Compound; Symmetry; Case; Functional; Remark; Result
Sn3Ge2; Imm2; at 0.5 GPa; DFT (PBEsol); -; electronic DOS in a window of about ±0.2 eV centered on the Fermi energy 0.102 states/eV per atom
Pt2Mo-type Ni2Mo; -; under biaxial strain of -3% in the (001) plane; DFT (PBEsol); -; "electronic DOS in a window of about ±0.2 eV centered on the Fermi energy 0.657 states/eV per atom; average Fermi velocity 3.898 10⁵ m/s; strain energy 32.06 meV atom⁻¹; average in-plane stress (tensile positive) -14.63 GPa"
AlNiCo2; P4/mmm, tetragonal; at 3 GPa; revTPSS; -; "electronic DOS in a window of about ±0.2 eV centered on the Fermi energy 0.995 states/eV per atom; average Fermi velocity 1.974 10⁵ m/s; spin polarisation near the Fermi level -76.52 %; largest on-site spin moment 1.408 μB"
WTi2; P-3m1, trigonal; -; OFR2; -; "electronic DOS in a window of about ±0.2 eV centered on the Fermi energy 1.376 states/eV per atom; average Fermi velocity 2.764 10⁵ m/s"
epsilon-tantalum(III) nitride; P-62m, hexagonal; under biaxial strain of -1.6% in the (0001) plane; hybrid DFT (HSE06); -; "electronic DOS in a window of about ±0.2 eV centered on the Fermi energy 0.064 states/eV per atom; strain energy 13.76 meV atom⁻¹; average in-plane stress (tensile positive) -12.42 GPa"
ZrSn2S3Te3; P3m1, trigonal; -; r2SCAN+rVV10; -; "electronic DOS in a window of about ±0.2 eV centered on the Fermi energy 0.206 states/eV per atom; arithmetic mean of the Voigt and Reuss shear moduli 16.13 GPa; Young's modulus (Voigt–Reuss–Hill average) 41.22 GPa; C11 91.49 GPa; C12 33.49 GPa; C13 11.99 GPa"
Al3Au4; I4/mmm, tetragonal; -; DFT (r2SCAN); -; electronic DOS in a window of about ±0.2 eV centered on the Fermi energy 0.147 states/eV per atom
ZrTi2VN4; R3m; -; rSCAN; -; electronic DOS in a window of about ±0.2 eV centered on the Fermi energy 0.498 states/eV per atom
WRu5Si4; P4/mmm; -; PBEsol+SOC; doubtful; electronic DOS in a window of about ±0.2 eV centered on the Fermi energy 0.255 states/eV per atom
PtNbHfS6; P3m1, trigonal; -; r2SCAN+rVV10; -; electronic DOS in a window of about ±0.2 eV centered on the Fermi energy 0.263 states/eV per atom
AlNb2C; R3m, rhombohedral; -; hybrid DFT (HSE06); -; "electronic DOS in a window of about ±0.2 eV centered on the Fermi energy 0.322 states/eV per atom; average Fermi velocity 5.931 10⁵ m/s"
SnAgCuY2; Amm2, orthorhombic; at 6 GPa; WC; -; electronic DOS in a window of about ±0.2 eV centered on the Fermi energy 0.702 states/eV per atom